Computed values

Compound & System & Functional & Remark & Result \\
\hline
reaction Ir(hfac)(CO)2* → Ir(CO)2* + hfac* on Ir(111) precovered with 11.2 Al per nm² & 1.61 nm² cell, hfac: hexafluoroacetylacetonate & harmonic transition-state theory on optB88-vdW//rev-vdW-DF2 & the same calculation in rev-vdW-DF2 missed its lab check on clean surfaces' barriers; the surface itself rearranges; it may split as it lands; the search may have missed a lower arrangement of the layer; the saddle is mainly another motion than the bond's breaking; may be too fast, as any rise to the separated fragments isn't counted; further bonds break past the saddle & log10 of the forward rate constant in s⁻¹ (200 °C) 11.3; log10 of the forward rate constant in s⁻¹ (300 °C) 11.5; log10 of the forward rate constant in s⁻¹ (400 °C) 11.7 \\
the reaction cyclo[C(CHCH2)CHCHCHCH]* → cyclo[C(CHCH)CHCHCHCH]* + H* on Rh(100) & - & harmonic transition-state theory on RPBE//rev-vdW-DF2 & - & log10 of the forward rate constant in s⁻¹ (200 °C) 7.4; log10 of the forward rate constant in s⁻¹ (300 °C) 8.4; log10 of the forward rate constant in s⁻¹ (400 °C) 9.0; log10 of the backward rate constant in s⁻¹ (300 °C, per site at unit coverages) 8.5 \\
reaction Ru(dmbd)(CO)2* → Ru(dmbd)(CO)* + CO* on Ru(10-15) & dmbd: 2,3-dimethylbutadiene & harmonic transition-state theory on optB88-vdW//rev-vdW-DF2 & the same calculation in rev-vdW-DF2 missed its lab check on barriers; a bond is so stretched that an adsorbate may be little more than its pieces; the path may not begin at the reactant's pose; no saddle, as the path falls straight to the products & log10 of the forward rate constant in s⁻¹ (200 °C) 12.3; log10 of the forward rate constant in s⁻¹ (300 °C) 12.3; log10 of the forward rate constant in s⁻¹ (400 °C) 12.4 \\